{"compound": "C", "space_group": "Fd-3m", "system": "Pd on C's site, charge +1, spin 1/2, about C3v symmetry, nucleus: C with 4 C at 1.52 to 1.54 Å, 3.64 Å from the atom with the most spin, mean of 3 alike", "method": "PBEsol on HSE06 geometries", "A_iso(¹³C) [MHz]": 8.50, "b(¹³C) (where A∥ = a + 2b) [MHz]": 1.41, "Voronoi spin population of the atom [electrons]": 0.010}
{"compound": "one incorporated water molecule, molecular or as an OH pair, in amorphous Ga-Zn-O with atomic ratio Ga:Zn = 2:1", "system": "mean over void-neighbouring sites, Fermi level at the conduction band minimum, with gaseous water as reference", "method": "HISS", "remark": "a learned potential made the glass; not checked against measurements, and a related check on crystals missed; without dispersion", "defect formation energy in charge state 0, two-hydroxyl configuration [eV]": -0.80, "formation energy, charge 0, as a whole molecule [eV]": -0.52}
{"compound": "interstitial H near the interface of amorphous HfO2 on monolayer WS2", "system": "0.4 Å into the monolayer WS2 from interface 2, bonded to 1 O at charge +1, bonded to 1 Hf at charge -1", "method": "r2SCAN+rVV10", "remark": "one site in one model; a metastable level in HSE06; the same calculation in HSE06 missed its lab check", "thermodynamic charge transition level ε(0/-1) relative to the valence band maximum of monolayer WS₂ [eV]": 0.27}
{"compound": "amorphous 2:1:2 indium-gallium-zinc oxide", "system": "O atom (neighbours Ga at 1.89 Å (which has 4 O), Zn at 1.97 Å (4 O), Zn at 2.01 Å (4 O), In at 2.25 Å (6 O); 3.89 Å from the defect) at an O vacancy (charge +2; the missing O was bonded to 1 In, 1 Ga and 1 Zn; nearest metals Zn at 2.7 Å, Zn at 2.7 Å, Ga at 2.8 Å, In at 3.1 Å and Ga at 3.6 Å), broadening = 1 eV, energy calibrated to expt. ZnO peak", "method": "r2SCAN with a full core hole", "remark": "such values missed their lab check; a learned potential made the glass; includes a lasting rearrangement of the glass", "O K-edge absorption onset at a cross section of 0.25 Mb [eV]": 532.44, "spectral centroid Ec of the oxygen K-edge absorption in the range 528 to 548 eV [eV]": 538.41, "location of the 1st of 2 maxima in the O K-edge absorption cross-section [eV]": 535.2, "position of the 2nd of 2 oxygen K-edge absorption peaks [eV]": 539.2}
{"compound": "Mo(110), with half a layer of O in threefold hollows (2×1)", "system": "gain peak (mostly the up-and-down vibration of H bonded to three Mo) in the infrared difference spectrum (after less before, reacting groups only, field normal to the surface, 20 cm-1 line width) of the step N2H4 → NHNH2* + H* (N2H4 dissociates at a bond to H), 1.1 nm² cell", "method": "r2SCAN+rVV10", "remark": "such values missed their lab check in r2SCAN+rVV10; the product may have lower forms", "vibrational frequency in the harmonic approximation [cm-1]": 1485}
{"compound": "W(110) (clean surface)", "system": "F atom (in F4W; bonded to W) of the adsorbed product of the step WF5* → WF4* + F* (earlier: WF6 dissociates at its bond to F), at a coverage of 0.88/nm²", "method": "RPBE ΔSCF on r2SCAN+rVV10 geometries", "remark": "not checked against measurements; the product may have lower forms", "BE(F 1s) + Φ(adsorbate-free surface) − BE(F 1s, F bonded to W in WF₆ gas) [eV]": -3.82}
{"compound": "hexagonal TaSi₂", "space_group": "P6₂22", "system": "interstitial chlorine diffusion, parallel to the (001) plane, where diffusion is fastest, p(Cl₂) = 1 bar, dilute limit, compound formation neglected", "method": "RPBE + harmonic transition-state theory on rescaled r2SCAN geometries and vibrations", "remark": "not checked against measurements; one saddle of the network is mostly a move of host atoms, with an assumed prefactor", "log₁₀ of the permeability Φ (atoms m⁻¹ s⁻¹) at 100 °C": -84.2, "log₁₀ of the permeability Φ (atoms m⁻¹ s⁻¹) at 400 °C": -38.8, "log₁₀ of the permeability Φ (atoms m⁻¹ s⁻¹) at 800 °C": -17.7}
{"compound": "a-InZnO (In:Zn = 5:1)", "system": "In atom (bonded to 6 O; 3.06 Å from the defect) at interstitial H (charge -1; as H on metal; nearest metals In at 1.9 Å, In at 2.0 Å, In at 2.9 Å, In at 3.1 Å and In at 3.3 Å)", "method": "r2SCAN meta-GGA", "remark": "not checked against measurements; a learned potential made the glass; usually not the lowest form at this charge; includes a lasting rearrangement of the glass; without the cell's charged background, about 0.2 eV higher per unit of positive charge; with the core hole its sign may differ", "initial-state ΔBE(In 1s) vs. the In mean in the defect-free film [eV]": -0.07, "initial-state ΔBE(In 1s) vs. the same atom without the defect [eV]": 0.03}
{"compound": "monoclinic HfO₂", "system": "C_O-S_O pair, charge +1, spin 1/2, on the O site with 3 Hf at a mean 2.08 Å and the O site with 3 Hf at a mean 2.08 Å, about C1 symmetry, nucleus: Hf with 6 O at 2.04 to 2.23 Å and 1 C at 2.37 Å, 2.37 Å from the atom with the most spin", "method": "PBEsol on HSE06 geometries", "remark": "the isotropic part lacks core polarization", "isotropic component of the ¹⁷⁷Hf hyperfine tensor [MHz]": 58.6, "¹⁷⁷Hf anisotropic hyperfine parameter b (A∥ = a + 2b) [MHz]": 7.14}
{"compound": "an SnS-type monolayer of Sn2SeTe (Sn and Se above, Sn and Te below)", "system": "in a form with no polar shift, on the polar form's lattice", "method": "DFT-LDA", "remark": "not checked against measurements", "energy difference ΔE relative to the polar phase [meV per 4-atom cell]": 11.55}
{"compound": "a-InZnO (In:Zn = 1:3)", "system": "Zn atom (bonded to 4 O; 3.99 Å from the defect) at an O vacancy (charge 0; the missing O was bonded to 2 In and 1 Zn; nearest metals In at 2.0 Å, In at 2.1 Å, Zn at 2.6 Å, Zn at 2.8 Å and Zn at 3.4 Å)", "method": "r2SCAN meta-GGA", "remark": "such values missed their lab check; a learned potential made the glass; it may ionize in a larger cell", "⁶⁷Zn quadrupolar coupling constant C_Q [MHz]": 20.0, "ηQ": 0.22}
{"compound": "Zr-site-substituted SrZrO₃ in the perovskite structure (4 Sn per 8 f.u.)", "system": "single quasirandom atomic arrangement, relaxed to σij = 0", "method": "DFT (PBEsol)", "remark": "not checked against measurements", "energy with respect to 0.5 SrZrO₃ + 0.5 SrSnO₃ in their perovskite phases [meV per formula unit]": -45.3}
{"compound": "hafnon (HfSiO₄)", "system": "F_O-V_O pair, charge 0, spin 1/2, about Cs symmetry, nucleus: O with 1 Si at 1.63 Å and 2 Hf at 2.13 to 2.24 Å, 2.97 Å from the atom with the most spin", "method": "HSE06 hybrid DFT", "remark": "this charge is never the stable one", "isotropic hyperfine parameter a for ¹⁷O [MHz]": -6.91, "axial component of the ¹⁷O hyperfine tensor, (A∥ − A_iso)/2 [MHz]": -1.25, "Voronoi spin population of the atom [electrons]": 0.012, "l = 0 projected spin population in the atom's PAW sphere [electrons]": 0.001, "PAW-sphere p spin population of the atom [electrons]": 0.004}
{"compound": "gaseous Mg(iPr)2", "system": "name: diisopropylmagnesium", "method": "PBE0-D3(BJ)//ωB97X-D3(BJ)", "remark": "not checked against measurements", "vertical IE [eV]": 7.24, "adiabatic ionization energy [eV]": 6.82, "EA_adiab [eV]": 0.36, "VDE of the anion [eV]": 0.78}
{"compound": "hexagonal AlV₂C", "space_group": "P6₃/mmc", "system": "Clᵢ, Cl₂ partial pressure of 1 bar, provided no compound precipitates", "method": "PBEsol on rescaled r2SCAN geometries", "remark": "not checked against measurements", "common logarithm of the equilibrium Cl-to-host atom ratio in solid solution at 100 °C": -46.2, "common logarithm of the equilibrium Cl-to-host atom ratio in solid solution at 400 °C": -28.1, "common logarithm of the equilibrium Cl-to-host atom ratio in solid solution at 800 °C": -19.6}
{"compound": "cubic Ge", "space_group": "Fd-3m", "system": "Mn_Ge at the 90° Shockley partial, Burgers vector 1/6⟨112⟩, line along ⟨110⟩, glide plane (111), core structure: glide set, with the single-period reconstruction, one defect per 16.1 Å of line", "method": "dielectric-dependent r2SCAN hybrid on r2SCAN geometries", "remark": "the same calculation in r2SCAN missed its lab check in Si; the clean core has a lower form, which was corrected for; an electronic state is unsure", "defect–dislocation interaction energy at EF = Eg/2 above the VBM, attraction counted as positive, charge -1 at the core and -2 in bulk [eV]": 1.17}
{"compound": "amorphous In-Ga oxide (In:Ga = 1:2)", "system": "O atom (bonded to 2 In and 1 Ga; 2.93 Å from the defect) at an O vacancy with two H 3.5 and 4.1 Å away (charge 0; as two H on metals; the missing O was bonded to 1 In and 2 Ga; the metals nearest to the vacant site are Ga at 2.0 Å, In at 2.0 Å, Ga at 2.3 Å, In at 3.0 Å and In at 3.5 Å)", "method": "HSE06 on r2SCAN geometries", "remark": "such values missed their lab check; a learned potential made the glass", "oxygen-17 quadrupolar coupling C_Q [MHz]": 6.59}
{"compound": "Si–N bond cleavage by aqueous H₂PO₄⁻ in the silicon nitride cluster model Si(NH₂)F₂-NHSiH₃", "system": "associative pathway, 3 additional explicit waters, etchant concentration 1 mol/L", "method": "ωB97M-V/SMD//B3LYP-D4", "remark": "this method missed its lab check", "free energy of the pre-reaction complex with respect to the isolated reactants at 25 °C [kJ/mol]": 20.5, "Gibbs free energy of the first transition state (Si-O bond formation and H transfer) relative to the separated reactants at 25 °C [kJ/mol]": 31.4, "ΔG of the first intermediate (adduct) vs. separated reactants at 25 °C [kJ/mol]": -35.5, "Gibbs free energy of TS2 (Si–O bond formation) relative to the separated reactants at 25 °C [kJ/mol]": -2.3, "relative Gibbs energy of the adduct INT2 (25 °C, separated reactants as zero) [kJ/mol]": -17.5, "free energy of the third activated complex (H transfer) relative to the sum of the individual reactant free energies at 25 °C [kJ/mol]": -8.9}
{"compound": "a-GaZnO (Ga:Zn = 5:1)", "system": "O atom (neighbours Ga at 1.94 Å (which has 3 O), Zn at 2.01 Å (4 O), Ga at 2.03 Å (4 O), Ga at 2.05 Å (5 O); 2.3 Å from the defect) at an O vacancy (charge 0; the missing O was bonded to 3 Ga; nearest metals Ga at 1.5 Å, Ga at 1.6 Å, Ga at 2.1 Å, Ga at 3.6 Å and Ga at 3.7 Å)", "method": "LAK on r2SCAN geometries", "remark": "such values missed their lab check; a learned potential made the glass; the sign means little, as η is near 1", "oxygen-17 quadrupolar coupling C_Q [MHz]": -1.87, "ηQ": 0.90}
{"compound": "Si–O bond cleavage in Si(OSiH₃)F₂-OSiH₃ (a cluster model of SiO₂) by H₃PO₄ in aqueous solution", "system": "associative pathway, 2 additional explicit waters, etchant concentration 1 mol/L", "method": "ωB97M-V/C-PCM//B3LYP-D4", "remark": "this method missed its lab check; the change with temperature is unreliable", "base-10 logarithm of the per-bond Eyring rate in s⁻¹ at 80 °C and an etchant concentration of 1 mol L⁻¹": 1.6, "base-10 logarithm of the per-bond Eyring rate in s⁻¹ at 160 °C and an etchant concentration of 1 mol L⁻¹": 1.9}
{"compound": "c-BN", "system": "N_B, net magnetization 1 μB (q = -1), 0 μB (q = -2), metastable geometry for q = -1", "method": "HISS", "remark": "such values missed their lab check", "photoluminescence linewidth at 0 K for recombination of a valence-band hole with the defect in charge state -2 [eV]": 0.62}
{"compound": "slab of GaN with Si₃N₄-covered polar faces", "system": "N atom (bonded to 2 Si at 1.73 Å and 1 Ga at 1.94 Å; 2.6 Å from the defect's centre; 1.2 Å into the amorphous Si3N4 from the interface at the Ga face (0001) of GaN) at an N vacancy (charge 0; spin moment 1 μB; 3.4 Å into the amorphous Si3N4 from the interface at the Ga face (0001) of GaN) in a stack", "method": "r2SCAN ΔSCF on HSE06 geometries", "remark": "atoms' shifts narrowly missed their lab check; one small model of the interface; the mean of any spin-split line", "N 1s core-level shift (CLS) referenced to the same atom in the defect-free cell [eV]": 0.16}
{"compound": "reaction Ni(iPr-amd)2* → Ni(CH3CH(CH2)NC(CH3)NCH(CH3)CH3)(iPr-amd)* + H* on Al/Ni-terminated NiAl(110) precovered with 8.5 H per nm²", "system": "1.64 nm² cell, iPr-amd: N,N'-diisopropylacetamidinate", "method": "rev-vdW-DF2", "remark": "the barrier may be too low, as DFT didn't follow the whole path", "magnitude of the imaginary frequency at the transition state in the rigid-slab approximation [cm-1]": 999, "Bader charge on the adsorbate in the transition state (net) [e]": -1.41, "ZPE correction to Ea,fwd [eV]": -0.18}
{"compound": "amorphous Ga-Zn oxide (Ga:Zn = 1:1)", "system": "O atom (bonded to 3 Ga at 1.84 to 2.01 Å), defect-free, quenched sample 4", "method": "r2SCAN with semicore states", "remark": "such values missed their lab check; a learned potential made the glass", "oxygen-17 quadrupolar coupling C_Q [MHz]": 5.10}